Computed values

Q: What does PBEsol on r²SCAN geometries give for dissolved Cd in Pd2Si (P-62m) (rich limits set by the pure elements or spontaneous vacancies, ignoring other compounds) (remark: the same calculation in r2SCAN missed its lab check)?
A: The equilibrium activation energy Q for diffusion via Pd vacancies in the Pd-rich limit, measured from its lowest-energy site is 4.94 eV and the equilibrium activation energy Q for diffusion via Pd vacancies in the Si-rich limit, measured from its lowest-energy site is 1.87 eV.

Q: What does HSE06 on r²SCAN geometries give for Sb-doped rutile GeO$_2$ (P42/mnm) with 4.17% of the Ge sites substituted (1.5×10²¹ cm⁻³) (periodic neutral impurities, r2SCAN lattice of the undoped host, spin-orbit coupling neglected) (remark: not checked against measurements; the Fermi level is uncertain)?
A: The Fermi level position with respect to the conduction band edge (E$_F$ − E$_c$) is 1.323 eV.

Q: What does harmonic transition-state theory on rev-vdW-DF2 give for Mo(CH$_3$NCH$_2$)* dissociation to Mo* + CH$_3$NCH$_2$* on the Si-terminated (110) surface of Mo$_3$Si with a precoverage of 17.7 Si per nm² (periodic surface cell of 1.35 square nanometres) (remark: this method missed its lab check on clean surfaces' barriers; the surface itself rearranges; an adsorbed state may be short-lived; the barrier may be too high, as the path starts above the reactants' lowest state; the search may have missed a lower arrangement of the layer; only an estimate, as no saddle converged)?
A: The common logarithm of the rate constant of the back reaction in s⁻¹ per site, at 300 °C and unit coverages is 0.3.

Q: What does PBEsol on HSE06 geometries give for Tc on Ga's site in β-Ga2O3 (C2/m) (charge +1, spin 3/2, on the Ga site with 6 O at a mean 2.00 Å, about Cs symmetry, nucleus: Ga with 4 O at 1.82 to 1.86 Å, 3.38 Å from the atom with the most spin, mean of 2 alike, the lower in isotropic coupling's size of 2 such)?
A: The ⁶⁹Ga quadrupole coupling constant is -20.2 MHz and the spin-up minus spin-down electron count in the atom's Voronoi cell is 0.006 electrons.

Q: What does DFT-r2SCAN give for interstitial hydrogen near the interface between amorphous Al$_2$O$_3$ and bixbyite In$_2$O$_3$(001) (2.3 Å inside c-In$_2$O$_3$ (bixbyite) from interface #1, 1 O neighbours at charge +1, 2 In neighbours at charge -1) (remark: one site in one model; one charge is only metastable; its depth differs with its charge; the same calculation in HSE06 missed its lab check)?
A: The E$_V$-referenced ε(+1/-1) of bixbyite In$_2$O$_3$ is 2.63 eV.

Task: estimate the harmonic transition-state theory on r²SCAN+rVV10//rev-vdW-DF2 result for the reaction Ru(CH2CHCHCH2)(PhEt)* → Ru(CH2CHCHCH)(PhEt)* + H* on Ru(0001) precovered with 7.5 H per nm² (1.59 nm² cell, PhEt: ethylbenzene) (remark: the same calculation in rev-vdW-DF2 missed its lab check on clean surfaces' barriers; a bond is so stretched that an adsorbate may be little more than its pieces; the barrier may be far too high, as the path may not begin at the reactant's lowest pose; may be too fast, as any rise to the separated fragments isn't counted).
Answer: lg(k$_{fwd}$/s⁻¹) at 200 °C 5.5, lg(k$_{fwd}$/s⁻¹) at 300 °C 6.7 and lg(k$_{fwd}$/s⁻¹) at 400 °C 7.5

Task: estimate the HSE06 on r²SCAN geometries result for a Ga atom (with a share of the trapped electrons; neighbours O at 1.91, 2.09, 2.18 and 2.27 Å; nearest metal Zn at 2.58 Å; 1.52 Å from the defect) at an O vacancy with one H 2.4 Å away (charge -1; as H on metal; the missing O was bonded to 2 Ga and 1 Zn; the metals nearest to the vacant site are Ga at 1.5 Å, Zn at 1.7 Å, Ga at 2.1 Å, Ga at 2.6 Å and Ga at 2.9 Å) in a-Ga-Zn-O (cation ratio Ga:Zn = 5:1) (remark: such values missed their lab check; a learned potential made the glass; metals trap two of the electrons).
Answer: quadrupole interaction constant C_Q of the ⁷¹Ga nucleus -24.0 MHz and EFG tensor asymmetry 0.67

Task: estimate the r²SCAN on HSE06 geometries result for the ($\mathrm{Be_{C}}$–$\mathrm{Mg_{C}}$) defect complex in C (Fd$\bar{3}$m, no. 227) (charge -1, spin 1/2, about Cs symmetry, nucleus: C with 4 C at 1.49 to 1.55 Å, 1.49 Å from the atom with the most spin).
Answer: spin-up minus spin-down electron count in the atom's Voronoi cell -0.005 electrons

Q: What does DFT-HSE06 give for Ge on Si's site near the interface of pseudomorphic Si0.5Ge0.5 on Si(001) (d = 7.5 Å into Si from interface 1, 4 bonded Si neighbours) (remark: one site in one model; shallow levels aren't counted)?
A: The charge state stable throughout the band gap of Si$_{0.5}$Ge$_{0.5}$ is 0.00 e.

Q: What does DFT-r2SCAN give for the substitutional-interstitial Cu-H pair (Cu on the Mo site) in Mo (Im$\bar{3}$m, no. 229) (supercell of 108 sites, pair distance 3.60 Å, 1 shared host neighbour, H with 4 neighbouring Mo)?
A: The shortest hydrogen-molybdenum distance is 1.83 Å.

Task: estimate the r²SCAN molecular dynamics result for one impact of a neutral 35 eV Ar atom on substrate-free single-layer h-BN (incident along the normal, aimed at a point 0.1 Å from the highest B atom, on a line that passes 0.10 Å from B at the top and 1.38 Å from N at the top, slab at 0 K) (remark: one trajectory, not a mean).
Answer: final E$_k$(remaining atoms) at t = 275 fs 15.54 eV, ΔE$_{pot}$ at end of run (275 fs) 10.91 eV and heat carried away to the surrounding material via damping during the entire 275 fs simulation 7.46 eV

Q: What does HSE06-D3(BJ)//r²SCAN+rVV10 give for the reaction O-WCl4* + NH3 → O-WCl3(NH2)* + HCl (co-reactant's ligand exchange; following O-H* + WCl5 → O-WCl4* + HCl; the grafted W is bonded to one O and one OH of the surface) on α-cristobalite SiO$_2$(101) surface with a single-silanol density of 4.9 nm⁻² (1.63 nm² simulation cell) (remark: not checked against measurements)?
A: The energy of adsorption before reaction, with negative values for bound states is -1.74 eV, the reaction energy with both reactants and products at infinite separation is 0.03 eV, the energy change from the separated reactants to the separated products, at the energetically preferred site found is 0.03 eV, the reaction energy excluding product desorption (separated reactants to adsorbed products) is -0.50 eV and the product desorption energy is 0.52 eV.

Task: estimate the RPBE//rev-vdW-DF2 result for the reaction Ni(CH2CHCH2)2(g) + 17 O3(g) → Ni(s) + 6 CO2(g) + 17 O2(g) + 5 H2O(g) (remark: this method missed its lab check, putting depositions too far uphill).
Answer: ZPE-uncorrected reaction energy (electronic energies only) -60.94 eV, Gibbs free energy of reaction at 200 °C and 1 bar partial pressure of each gas -67.37 eV, Gibbs free energy of reaction at 300 °C and 1 bar partial pressure of each gas -68.78 eV and Gibbs free energy of reaction at 400 °C and 1 bar partial pressure of each gas -70.16 eV

Q: What does RPBE ΔSCF on r²SCAN+rVV10 geometries give for a surface Ir atom (bonded to 9 Ir, and to W of the adsorbate; 0.3 Å above the adsorbate-free surface's top heavy atom) beside intact adsorbed WCl6 on clean Ir(111) (at a coverage of 0.98/nm²) (remark: its lab check passed, but had no case like this; at best metastable, as a reacted form is lower)?
A: The Ir 4f7/2 core-level binding energy relative to E$_F$ (calibrated against one experimental peak) is 60.76 eV and the binding energy offset of the iridium 4f7/2 photoemission peak from the substrate's own peak is -0.05 eV.

Q: What does HSE06 on r²SCAN geometries give for an O atom (bonded to 2 Ga and 1 Zn; 2.56 Å from the defect) at interstitial H (charge -1; as a hydroxyl; nearest metals Zn at 2.4 Å, Ga at 2.4 Å, Ga at 2.5 Å, Ga at 2.7 Å and In at 2.9 Å) in amorphous 3:2:1 indium-gallium-zinc oxide (remark: such values missed their lab check; a learned potential made the glass; metals trap two of the electrons, and in HSE06 such forms are almost never as stable as charge +1; includes a lasting rearrangement of the glass)?
A: The nuclear quadrupole coupling constant C_Q of ¹⁷O is 5.95 MHz.

Q: What does PBEsol ΔSCF on r²SCAN+rVV10 geometries give for a surface O atom (bonded to Si, and to W of the adsorbate; 1.1 Å below the adsorbate-free surface's top heavy atom) beside intact adsorbed WF6 on a-Si$_2$N$_2$O whose surface holds 1.7 NH$_2$, 3.4 OH and 3.4 NH per nm² (at a coverage of 0.85/nm²) (remark: its lab check passed, but had no case like this; one small patch, and a learned potential made the glass; the surface is metastable, as it has a lower form; a bond of the surface opens)?
A: The O 1s BE (vs. E$_{vac}$ of the adsorbate-free surface, one-point calibration to experiment) is 536.57 eV and the binding energy offset of the oxygen 1s photoemission peak from the substrate's own peak is 0.22 eV.